| Formula | Symmetry | Case | Method | Remark | Result | measured |
|---|---|---|---|---|---|---|
| tetragonal Sn2ZrBa3O9 | P4/mmm | under 6 GPa pressure | DFT (PBEsol) | - | unit-cell edge length a 4.113 Å; cell parameter along the c axis 12.27 Å; mass per unit volume 7.080 g/cm3; average distance from each atom to its closest neighbor 2.214 Å; shortest bond length from O to its first coordination sphere 2.031 Å; distance from oxygen to the furthest atom in its first coordination sphere 2.069 Å | - |
| antiperovskite PdMn3N | Pm-3m | - | DFT (PBEsol) | not the ground state | magnetization M 1.7 μ_B/atom | - |
| PbFCl-type SrFCl | - | -2.4% isotropic strain within the (001) plane | DFT (PBEsol) | without LO-TO splitting | highest optical phonon frequency at Γ 321 cm^-1 | - |
| monoclinic NiPtIrFe | P2/m | - | DFT-LDA | not the ground state | atomic volume 13 Å³ per atom | - |
| tetragonal manganese gallium selenide (MnGa2Se4) | I-42m | biaxially strained by -2.4% in the (001) plane, cell otherwise fixed | DFT-LDA | - | magnetization M 0.0 μ_B/atom | - |
| orthorhombic SnCSi2O8 | Imm2 | - | r2SCAN meta-GGA | - | computed smallest direct gap 3.198 eV | - |
| cubic potassium chromium trifluoride (KCrF3) | Pm-3m | under 4 GPa pressure | DFT (PBEsol) | - | unit-cell edge length a 4.060 Å; mass per unit volume 3.673 g/cm3; average distance from each atom to its closest neighbor 2.198 Å; shortest bond length from F to its first coordination sphere 2.030 Å; distance from fluorine to the furthest atom in its first coordination sphere 2.030 Å; (V − V0)/V0 -4.501 % | - |
| trigonal Ce2NAs | P3m1 | in the unit cell of Y2NAs | r2SCAN meta-GGA | - | magnetization M 0.5 μ_B/atom | - |
| tetragonal Sn2Rh3Mn3 | P4mm | - | DFT (PBE) | - | DOS within ~0.2 eV of EF 0.945 states/eV per atom; spin polarisation of the electronic states near the Fermi level -5.25 %; largest single-site spin moment (m_max) 3.333 μ_B | - |
| Cu2HgHfS4 | I-42m | - | DFT-LDA | - | electron effective mass m* 0.49 mₑ | - |
| orthorhombic ordered NbAs0.5P0.5 | Imm2 | -2.25% isotropic strain within the (001) plane | revTPSS | - | DOS within ~0.2 eV of EF 0.176 states/eV per atom | - |
| orthorhombic Mo2HfSrP6 | Pma2 | +1.5% isotropic strain within the (001) plane | DFT (PBE) | - | computed bandgap 0.0 eV | - |
| monoclinic Al5GaP6 | Cm | - | r2SCAN meta-GGA | - | mass per unit volume 2.643 g/cm3; average distance from each atom to its closest neighbor 2.367 Å; unit-cell edge length a 16.85 Å; cell parameter along the b axis 3.868 Å; cell parameter along the c axis 7.735 Å; interaxial angle β in the conventional cell 103.3 ° | - |
| orthorhombic barium zinc fluoride (BaZnF4) | Cmc2_1 | +0.5% strain applied along the [100] axis | r2SCAN meta-GGA | - | low-frequency dielectric constant 12 | - |
| cubic Laves phase yttrium dialuminide | - | - | AM05 | doubtful: it includes the strain energy of another functional's geometry | ΔEf -0.5 eV atom⁻¹ | formation enthalpy = -151 kJ/mol (298 K) |
| tetragonal ordered InP0.5As0.5 | P-4m2 | - | PBEsol+D3(BJ)-ATM | - | lowest zone-centre optic mode frequency (negative when imaginary) 52.34 cm^-1 | - |